Sb_Zn-doped Zn2SnO4 (P4122) at 6.25% site fraction, 1.5×10²¹ Sb/cm³, periodically repeated neutral dopants, site with 4 O neighbors and point symmetry 2, r2SCAN lattice constants of the pristine host, no SOC
functional: r2SCAN meta-GGA
remark: not checked against measurements
rms electron–impurity matrix element times supercell volume at momentum transfer 0.81 Å⁻¹, 1.69 eV from the band edge: 150 eV Å³

GaN:As (P6₃mc) with [As] = 6.1×10²⁰ cm⁻³ (1.39% of N sites), neutral dopants on a regular lattice, r2SCAN cell of the dopant-free crystal, SOC off
functional: TASK on r2SCAN geometries
remark: not checked against measurements
rms electron–impurity matrix element times supercell volume at momentum transfer 0.40 Å⁻¹, 0.65 eV from the band edge: 30 eV Å³

CdSe:Cl (wurtzite, P63mc) with Cl_Se on 6.25% of the Se sublattice, 1.1×10²¹ cm⁻³, neutral dopants in a periodic supercell, lattice constants fixed at the undoped r2SCAN+rVV10 values, without SOC
functional: TASK on r2SCAN geometries
remark: not checked against measurements
rms electron–impurity matrix element times supercell volume at momentum transfer 0.45 Å⁻¹, 0.98 eV from the band edge: 67 eV Å³

GaAs:P (F-43m, N_P = 6.9×10²⁰ cm⁻³, 3.12% of As sites), neutral dopants on a regular lattice, r2SCAN cell of the dopant-free crystal, SOC off
functional: TASK on r2SCAN geometries
remark: not checked against measurements
rms electron–impurity matrix element times supercell volume at momentum transfer 0.96 Å⁻¹, 0.42 eV from the band edge: 10 eV Å³